| crystal | space group | functional | result |
|---|---|---|---|
| Ca₂NiMnO₆ | P312 | r²SCAN+U shifted to the HSE06 gap | onset of direct absorption at 1 per μm 3.29 eV; theoretical onset above band gap 0.18 eV; onset of direct absorption at 10 per μm 3.50 eV; direct absorption at 589 nm 0.00 per μm; efficiency of an ideal solar cell 0.5 μm thick by direct absorption 2.2 % |
| SrCu₂Zn | R-3m | r²SCAN | electrons per atom (filled shells, Cu 3d) 9.8; band centre from the Fermi level (filled shells, Cu 3d) -3.15 eV; electrons per atom (filled shells, Zn 3d) 10; band centre from the Fermi level (filled shells, Zn 3d) -7.43 eV |